DFT results

Formula  Symmetry  Functional  Remark  Result
KZnPdCl6  C2  r2SCAN+rVV10  -  volume 26.0 Å³ per atom
tetragonal Hf₂FePtBi₂  I-42d  r2SCAN  -  electron effective mass 0.14 electron masses
monoclinic Y₄CSeS₂  P2/m  r2SCAN  -  mean Bader charge (Y) 1.78 e; mean Bader charge (C) -2.39 e; mean Bader charge (Se) -1.54 e; mean Bader charge (S) -1.60 e
orthorhombic AgTe₅  Cmcm  r2SCAN+rVV10  -  bulk modulus 52 GPa
monoclinic Tl₂USnS₄  P2/m  r2SCAN+rVV10 shifted to the HSE06 gap  -  refractive index at 589 nm (at 6° from c) 3.10; refractive index at 589 nm (nearly perpendicular to the bc plane) 3.45; refractive index at 589 nm (along b) 3.65
tetragonal Sr₂ZnIn₄Ga₃  P-4m2  r2SCAN  -  absorption of a small sphere in water (400 to 700 nm) 11 μm²/μm³; absorption of a small sphere in water (700 to 1350 nm) 4.9 μm²/μm³
orthorhombic Pt₇Zn₁₂  Pbam  r2SCAN  -  elastic constant (C44) 59.8 GPa; elastic constant (C55) 64.1 GPa; elastic constant (C66) 32.5 GPa
monoclinic PrSc₃(BO₃)₄ (praseodymium scandium borate)  C2/c  r2SCAN  4f levels left out  energy above hull 0.0 meV/atom; density 3.84 g/cm³
tetragonal LaTiRh₂Al  I-4m2  r2SCAN  -  states at the Fermi level 0.88 per eV per atom
triclinic Mn₂Fe₃Cr(PO₄)₆  P1  r2SCAN+U  -  field gradient Vzz (Cr) -5.46 ×10²¹ V/m²; field gradient's asymmetry (Cr) 0.90; quadrupole coupling size (Cr) 19.8 MHz; highest NQR line (Cr) 11.1 MHz
monoclinic AgBO₂ (silver metaborate)  C2/m  r2SCAN  -  electron density of states mass 0.84 m_e; effective density of conduction states at 300 K 1.9e+19 per cm³; distance to the next conduction band 3.72 eV; hole mass 2.3 m_e; hole density of states mass 3.9 m_e; effective density of valence states at 300 K 2e+20 per cm³
Pt6Ge5  P21/m  r2SCAN  metallic, and in good metals electrons carry most of the heat  bulk over shear modulus 2.96; longitudinal sound speed 4.13 km/s; transverse sound speed 1.99 km/s; mean sound speed 2.24 km/s; Debye temperature 262 K; minimum lattice thermal conductivity 0.70 W/(m K)